Formula  Space group  Theory  Cell volume per atom [A^3/atom]
monoclinic Th$_3$B$_2$C$_3$  P2/m  PBEsol  15.4